Calculations on SrCoRuO5 [C2/c, no. 15] with r²SCANh yield a r²SCANh bandgap Eg of 1.35 eV and an offset of the lowest direct bandgap above the fundamental bandgap with the r2SCANh hybrid functional of 0.34 eV.